DFT results

crystal & case & functional & remark & electron affinity [eV] \\
\hline
SnGeS₂ & two-dimensional (2D) nanosheet, uniaxially strained in-plane by +1.5%, normal to a shortest lattice vector & HSE06@PBE & - & 3.67 \\
ZrSnS₄ & two-dimensional (2D) nanosheet, constrained to the ZrSnSe₄ lattice & DFT (r2SCAN) & - & 6.32 \\
PbHgSe₂ & two-dimensional (2D) nanosheet, in-plane εxx = εyy = -0.75% & DFT (PBEsol) & - & 5.18 \\
cadmium(II) fluoride & two-dimensional (2D) nanosheet, in-plane εxx = εyy = +2% & DFT-LDA & - & 5.02 \\
Bi₂SeTe₂ & two-dimensional (2D) nanosheet & DFT (r2SCAN) & - & 4.53 \\
SnPt2S2Te3Se & sheet, -1.2% uniaxial strain along a shortest lattice vector & DFT (PBEsol) & doubtful & 4.19 \\
antimony(III) selenide & two-dimensional (2D) nanosheet, uniaxial ε = +4% along the shortest lattice translation & DFT (PBEsol) & - & 4.80 \\
indium monotelluride & two-dimensional (2D) nanosheet, constrained to the InSe lattice & PBE+D4 & - & 3.73 \\
bismuthyl iodide & two-dimensional (2D) nanosheet, uniaxial ε = +2% along the shortest lattice translation & LAK & - & 4.37 \\
Tl2O & sheet, -3% biaxial strain in its plane & PBE+SOC & - & 3.87 \\
In₆Te₃SeS₂ & two-dimensional (2D) nanosheet & HSE06@PBE & doubtful & 4.09 \\
ZrSSe & two-dimensional (2D) nanosheet & DFT (PBEsol) & doubtful & 5.67 \\